DFT results

moly disilicide (space group I4/mmm), V_Si–Cl complex, 5 Mo and 9 Si around the chlorine atom
functional: r2SCAN meta-GGA
remark: not checked against measurements
interstitial Cl–vacancy binding energy without zero-point correction (positive = attractive): 6.92 eV
binding energy Eb between the vacancy and the Cl interstitial (zero-point vibrations included, positive if binding is favourable): 6.94 eV

AlTa2C (space group P63/mmc), V_Ta–Cl complex, 3 Al and 1 Ta around the chlorine atom
functional: PBEsol on rescaled r²SCAN geometries
remark: not checked against measurements
interstitial Cl–vacancy binding energy without zero-point correction (positive = attractive): 1.58 eV
energy released when the vacancy captures an interstitial Cl atom (positive if exothermic, with r²SCAN zero-point correction): 1.59 eV